Computed values

| Compound | Space group | System | Theory | Remark | Result |
|---|---|---|---|---|---|
| In4Al3PAs6 | #160 | titanium dopant on an indium site (Ti_In) (site 1 of 4), 1 out of 12 | DFT (r2SCAN) | - | lattice parameter a 4.148 Å; c-axis lattice parameter 71.66 Å; average bond length at the dopant site (4 nearest neighbors) 2.502 Å; change in cell volume per atom -0.611 % |
| C14 TiZn2 | - | nickel dopant on a zinc site (Ni_Zn) (12-fold site), 1 out of 24 | DFT (r2SCAN) | - | energy of substitution -0.10 eV |
| LaRh2B2N | #139 | (100) surface plane, 9.7 Å slab | MS0 | - | calculated Eg 0.00 eV |
| BaTiP2S8 | #147 | neutral copper interstitial (Cu_i), supercell of 36 atoms | hybrid DFT (HSE06) | - | calculated largest energy gap near the Fermi level 0.801 eV; calculated HOMO-LUMO gap 0.127 eV; net spin magnetisation per cell 1 μB; maximum spin magnetic moment on a single atom 0.314 μB |
| U2SbN2 | #139 | - | DFT (r2SCAN) | doubtful: it includes the strain energy of another functional's geometry | E_f -1.52 eV per atom |
| Mn2FeSn3 | #65 | aluminum dopant on a tin site (Al_Sn) (site 1 of 2), 1 out of 18 | DFT-LDA | doubtful: it includes the strain energy of another functional's geometry | energy of substitution -0.20 eV |
| Sc3Hf2N4 | #12 | - | MACE-MPA-0 (machine-learned potential) | - | atomic volume 13.0 Å3/atom |
| BaPdGaGe2 | #42 | - | PET-OMAD-S (machine-learned potential) | - | atomic volume 21.3 Å3/atom |
| Hf3Si2 | #127 | magnesium dopant on a hafnium site (Mg_Hf) (4-fold site), 1 out of 24 | DFT (r2SCAN) | - | energy of substitution 1.18 eV |
| SrAgGa6 | #123 | - | DFT (r2SCAN) | - | E_f -0.29 eV per atom |
| CsRb2IrO4 | #119 | neutral native oxygen interstitial (O_i), relative to the pure elements, supercell of 32 atoms | DFT (r2SCAN) | - | E_form -0.50 eV |
| Ag4Cu | #129 | (100) surface plane, 4.3 Å slab | DFT (PBEsol) | doubtful: the cell's symmetry or starting geometry may have kept it from a lower structure | E_surf 1.28 J m⁻² |
| La4Ni3Sb8 | #115 | neutral nickel vacancy defect (Vac_Ni) (site 2 of 3), relative to the pure elements, supercell of 30 atoms | r²SCAN+rVV10 | - | E_form 0.14 eV |
| Ca2AlF8 | #12 | (100) surface plane, 8.8 Å slab | mBEEF | doubtful: it includes the strain energy of another functional's geometry | E_surf 0.69 J m⁻² |
| MgSc3Au2 | #123 | neutral gold-on-scandium antisite (Au_Sc) (14-fold site), supercell of 54 atoms | DFT (r2SCAN) | - | density of states N(E) averaged over approximately EF ± 0.4 eV 0.728 states/eV per atom |
| TaW2S4Se2 | #8 | - | rVV10 | - | density of states N(E) averaged over approximately EF ± 0.2 eV 0.355 states/eV per atom |
| Sr2Ir2GaSi | #99 | neutral argon interstitial (Ar_i), supercell of 24 atoms | AM05 | - | density of states N(E) averaged over approximately EF ± 0.4 eV 0.471 states/eV per atom |
| BaCaCu2Si2 | P-3m1 | neutral Ca interstitial, 24-atom cell | DFT-LDA | - | density of states N(E) averaged over approximately EF ± 0.4 eV 0.524 states/eV per atom |
| Co2GeSi | #146 | - | r²SCAN-L | - | calculated HOMO-LUMO gap 0.000 eV |
| Y3AgAl3Ge2 | #189 | - | DFT (r2SCAN) | - | lattice parameter a 7.033 Å; c-axis lattice parameter 4.278 Å; mass per unit volume 5.444 g/cm³; mean nearest-neighbour distance 2.788 Å; shortest nearest-neighbor distance 2.715 Å |
| WTlOBr4 | #12 | neutral bromine vacancy defect (Vac_Br) (site 2 of 2), supercell of 28 atoms | DFT (r2SCAN) | - | density of states N(E) averaged over approximately EF ± 0.4 eV 0.581 states/eV per atom |
| Ni6SnSe2 | #107 | - | DFT (r2SCAN) | - | lattice parameter a 3.665 Å; c-axis lattice parameter 18.56 Å; mass per unit volume 8.373 g/cm³; mean nearest-neighbour distance 2.394 Å; shortest nearest-neighbor distance 2.278 Å |
| TiMnTe4 | #164 | antimony dopant on a tellurium site (Sb_Te) (next to 3 Ti), 1 out of 16 | rVV10 | - | energy of substitution 0.94 eV |
| Ca3ScCoO6 | R-3c | Mg substituting for Co, 1 in 4 | DFT (r2SCAN) | doubtful | net spin magnetisation per cell 11 μB; maximum spin magnetic moment on a single atom 2.958 μB |
| CdSnZn2Te4 | #12 | - | PET-OMat-S (machine-learned potential) | - | E_f -0.24 eV per atom |
| BaRuIn3 | #166 | silver dopant on a ruthenium site (Ag_Ru), 1 out of 7 | hybrid DFT (HSE06) | - | density of states N(E) averaged over approximately EF ± 0.4 eV 0.385 states/eV per atom |
| Co2AgCu | #139 | (100) surface plane, 3.6 Å slab | DFT (r2SCAN) | - | density of states N(E) averaged over approximately EF ± 0.2 eV 0.536 states/eV per atom; maximum spin magnetic moment on a single atom 2.109 μB |
| BaMg | #123 | - | rev-vdW-DF2 | doubtful: it includes the strain energy of another functional's geometry | E_f -0.09 eV per atom |
| InGaAl3Sb5 | #44 | (010) surface plane, 8.8 Å slab | hybrid DFT (HSE06) | - | E_surf 0.55 J m⁻² |
| MgRh2Si | #63 | neutral rhodium vacancy defect (Vac_Rh), relative to the pure elements, supercell of 24 atoms | TM | doubtful: it includes the strain energy of another functional's geometry | E_form 2.17 eV |
| Ti2Nb2C3 | #12 | (001) surface plane, 15.8 Å slab | DFT (r2SCAN) | - | WF 3.38 eV |
| HgZn4Te5 | I-4m2 | - | DFT (PBEsol) | - | compression modulus 48 GPa |